MgTl2SiSe4 [I-42m], -1% biaxial strain in the (001) plane by DFT-LDA → total energy per atom referenced to zero strain 1.056 meV per atom, average in-plane stress (tensile positive) -0.684 GPa
wurtzite InP [P63mc], +1.5% uniaxial strain along [1-100] by WC → total energy per atom referenced to zero strain 1.520 meV per atom, uniaxial tensile stress (negative in compression) 1.329 GPa
AlSiCN [P3m1], (11-20) biaxial strain, ε = -3% by PBEsol+D3(BJ) → total energy per atom referenced to zero strain 27.33 meV per atom, average in-plane stress (tensile positive) -14.27 GPa
Mo2TiSi3 [Amm2], +1.5% uniaxial strain along [010] by MACE-MPA-0 (machine-learned potential) → total energy per atom referenced to zero strain 3.842 meV per atom, uniaxial tensile stress (negative in compression) 5.768 GPa
ordered MgS0.2Se0.2Te0.6 [R3m], ε_[0001] = +1.6%, uniaxial by DFT (PBEsol) → total energy per atom referenced to zero strain 1.236 meV per atom, uniaxial tensile stress (negative in compression) 0.851 GPa
BiTaNa2O6 [R3], (10-10) biaxial strain, ε = -0.8% by MACE-MPA-0 (machine-learned potential) → total energy per atom referenced to zero strain 1.189 meV per atom, average in-plane stress (tensile positive) -1.843 GPa
ordered Sc0.5In0.25Ga0.25N [Cmmm], (100) biaxial strain, ε = +2.4% by r2SCAN meta-GGA → total energy per atom referenced to zero strain 17.26 meV per atom, average in-plane stress (tensile positive) 10.07 GPa
InGeGaTe3 [I4mm], +2% biaxial (100) strain at constant perpendicular cell length by r2SCAN meta-GGA → total energy per atom referenced to zero strain 5.536 meV per atom, average in-plane stress (tensile positive) 1.533 GPa